{"compound": "aminated monoclinic HfO2(001), with 3.8 bridging NH2 and 3.8 bridging OH per nm²", "system": "C atom (in C8H25N4Sn; bonded to 3 H and N; 1.8 Å above the adsorbate-free surface's top heavy atom; one of 2 alike) of reacted Sn(NMe2)4 (turned into C8H25N4Sn (with H from the slab, on Hf and N)), coverage 0.95 per nm²", "method": "HSE06 ΔSCF on r2SCAN+rVV10 geometries", "remark": "its lab check passed, but had no case like this; the surface is metastable, as it has a lower form; other products may be lower", "core-level C 1s binding energy (from the vacuum level of the adsorbate-free surface, calibrated to one measured line) [eV]": 290.48}
{"compound": "(101) face of alpha-cristobalite SiO2 carrying 4.9 hydroxyls per square nanometre as single silanols", "system": "C atom (in a molecule with no bond to the surface; bonded to H, 2 C and Hf; one of 10 alike) of intact adsorbed HfCp2Me2, coverage 0.61 per nm²", "method": "HSE06 ΔSCF on r2SCAN+rVV10 geometries", "remark": "not checked against measurements", "core-level C 1s binding-energy shift (relative to C bonded to H, 2 C and Hf in gaseous HfCp2Me2) [eV]": -0.39}